Within r²SCAN+rVV10//rev-vdW-DF2, CO_ad → Cad + O_ad on Co/Si-terminated CoSi2(110) (remark: the same calculation in rev-vdW-DF2 missed its lab check; a much lower path may exist) is found to have an intrinsic activation energy of the surface step, from the adsorbed reactant of 2.14 eV and an Ea,app (from the gas-phase reactant) of 0.30 eV. Within HSE06 on r²SCAN+rVV10 geometries, monoclinic Hf0.5Zr0.5O2 (P21/c) alloyed with Si at 6.25% of the metal sites (εxx = εyy = -2% referred to the polar phase's (111) plane, this phase's own lowest-energy orientation, one SQS realization, Hf15Zr15Si2O64) (remark: not checked against measurements; the monoclinic phase is strongly distorted) is found to have a calculated E_gap (counting any defect levels) of 5.75 eV. the transition state for Si diffusion into Ta(110) (1.6 Si atoms/nm², between its most stable site on the surface and that 2.15 to 4.3 Å deep) was studied in rev-vdW-DF2 (remark: the saddle leads to a state with a displaced host atom), where its frequency ν of the softer of the two Si vibrations perpendicular to the diffusion path, host held fixed equals 402 1/cm and its ν⊥(Si) (higher of two modes perpendicular to the path, fixed host) equals 534 1/cm. Within r2SCAN, CsCl-type TiRh (remark: the lattice has imaginary phonons at 295 K in one or more functionals) is found to have a lattice constant a of 3.0909 Å. In the lab, TiRh (Pm-3m) shows a = 3.126 Å (CsCl type, 1273 K, X-ray diffraction). Within harmonic transition-state theory on RPBE//rev-vdW-DF2, the reaction Ta((CH3)3CN)(N(CH3)2)3* → Ta((CH3)3CN)(N(CH3)2)2* + N(CH3)2* on Al-terminated Al3Ta(110) is found to have a log10 of the backward rate constant in site⁻¹ s⁻¹ at 300 °C and unit coverages of -1.4 and a base-10 logarithm of the reactive sticking coefficient at 300 °C of -16.7. the dissociation of adsorbed HCOOH into adsorbed HCOO and H on Ni(111) was studied in harmonic transition-state theory on optB88-vdW//rev-vdW-DF2 (remark: the same calculation in rev-vdW-DF2 missed its lab check on barriers), where its log10 of the forward rate constant in s⁻¹ at 200 °C equals 10.8, its log10 of the forward rate constant in s⁻¹ at 300 °C equals 11.2, its log10 of the forward rate constant in s⁻¹ at 400 °C equals 11.5, its log10 of the backward rate constant in site⁻¹ s⁻¹ at 300 °C and unit coverages equals 4.8 and its base-10 logarithm of the reactive sticking coefficient at 300 °C equals -0.1. dissociative electron ionisation of an isolated Fe(CO)3(NH3) molecule into Fe(CO)2(NH3)⁺, neutral CO and 2 outgoing electrons was studied in PBE0-D3(BJ)//ωB97X-D3(BJ) (remark: not checked against measurements), where its thermochemical threshold Eth(0 K) equals 7.55 eV. Within PBEsol on r²SCAN+rVV10 geometries, rutile-phase TiO2 (epitaxial (111) film, 25% of the misfit to IrO2 accommodated elastically, space group C2/m, undistorted rutile axes with a ≤ b) (remark: this method missed its lab check; its symmetry isn't settled) is found to have an ε∞ along a of 7.39, a high-frequency relative permittivity ε∞ in the b direction of 7.39 and an optical permittivity ε∞ along c of 8.80. Within r2SCAN, an O vacancy near the interfaces of HfO2 over SiO2 on Si(001) (0.3 Å into the Si from interface 1, the upper (001) face of Si against SiO2, total charge 0, reaction: Si-Si + NH3 → Si-NH2 + H-Si) (remark: one path at one site in one model; only H's modes are counted; not checked against measurements) is found to have a ZPE correction to Ea,fwd with ordinary hydrogen (protium) of -0.194 eV, a ZPE correction to the forward barrier (D) of -0.137 eV, a zero-point correction to the reverse barrier with hydrogen of -0.060 eV, a ΔZPE of the reverse barrier with deuterium of -0.042 eV, a ΔE_ZPE (reaction, H) of -0.134 eV and a ΔZPE of reaction for D of -0.095 eV. Within r²SCAN+rVV10, the ligand transfer F* + Si(CH3)4 → CH3* + SiF(CH3)3, which hands CH3 to a top Zr atom (originally bonded to 6 F) on beta-ZrF4 (-111) (1.80 nm² surface cell) (remark: not checked against measurements) is found to have an adsorption energy before reaction (negative if bound) of -0.50 eV, a ΔE (separated reactants → separated products) of 0.80 eV, a reaction energy before product desorption, relative to the separated reactants of -0.05 eV and a reaction energy of the product desorption step of 0.86 eV. Within r²SCAN with semicore states, an In atom (bonded to 6 O at 2.07 to 2.33 Å) in amorphous form of In2O3 (sample 4, generated by quenching, no defect introduced) (remark: such values missed their lab check, which had only other elements; a learned potential made the glass) is found to have a QCC C_Q for In-115 of -222 MHz. MoO2Cl2 adsorbed on a full inhibitor layer of acetic acid (bound by AcOH + OH* → C2H3O2* + H2O; 5.4 per nm²), less one molecule per cell, on amorphous Al2O3 with 7.2 OH/nm² (1.11 nm² supercell) was studied in transition-state theory on r²SCAN+rVV10 (remark: not checked against measurements; one patch of a glass that a learned potential made; the reference layer relaxed to a lower form; the slab has a lower form; with estimated vibrations), where its Arrhenius parameter Ea of molecular desorption at 400 °C equals 1.17 eV, its lg(A/s⁻¹) for desorption of the undissociated molecule, T = 400 °C equals 17.8, its common logarithm of k_des in s⁻¹ for the molecularly adsorbed species leaving intact at 250 °C equals 6.6, its common logarithm of k_des in s⁻¹ for the molecularly adsorbed species leaving intact at 400 °C equals 9.1 and its common logarithm of k_des in s⁻¹ for the molecularly adsorbed species leaving intact at 550 °C equals 10.7. Within RPBE//rev-vdW-DF2, an adlayer of CH3C on Al/Sc-terminated Al3Sc(111) (1.16 nm² cell) (remark: not checked against measurements; the surface itself rearranges) is found to have an average formation energy per adsorbate with respect to CH4 and H2 gases, 5.2 adsorbates/nm² of 2.70 eV, an average formation energy per adsorbate with respect to CH4 and H2 gases, 6.0 adsorbates/nm² of 2.71 eV, an average formation energy per adsorbate with respect to CH4 and H2 gases, 8.6 adsorbates/nm² of 3.03 eV and an average formation energy per adsorbate with respect to CH4 and H2 gases, 9.5 adsorbates/nm² of 3.13 eV. Within ωB97M-V/SMD//B3LYP-D4, the second intermediate in the aqueous cleavage of the Si-Ge bond of SiH2(GeH3)-GeH3 (a cluster model of SiGe) by HO2⁻ (keeping its O-O bond) (3 further explicit waters, etchant at 1 mol/L, associative path; at this point: with the bond broken and a new group on the center) is found to have an IAO atomic charge at the Si centre of 0.85 e, an IAO-derived partial atomic charge on the Ge being displaced of -0.40 e and a Wiberg bond index of the newly formed Si–O bond of 0.68. The reaction O-H* + SiH3(NiPr2) → O-SiH3* + HNiPr2 (first ligand exchange) on amorphous InGaZnO4 with 6.9 OH per nm² (1.16 nm² cell) was studied in r²SCAN+rVV10 (remark: one patch of a glass that a learned potential made), where its ZPE(TS) − ZPE(adsorbed state) equals 0.02 eV, its zero-point energy correction to the transition-state energy relative to the separated reactants equals 0.04 eV, its ZPE correction to the adsorption energy of the unreacted adsorbed state equals 0.02 eV and its change in zero-point energy from the separated reactants to the separated products equals 0.04 eV. A loss peak (mostly the Si-H stretch of SiH bonded to three Si) in the infrared difference spectrum (after less before, reacting groups only, field normal to the surface, 20 cm-1 line width) of the step Cl* + H* → HCl(g) (at the two atoms of one dimer (Si-Cl and Si-H)) on otherwise uncovered (001) face of silicon in its 2×1 reconstruction (cell area 2.4 nm²) was studied in r²SCAN+rVV10 (remark: the product may have lower forms), where its ν̃_harm equals 2173 1/cm.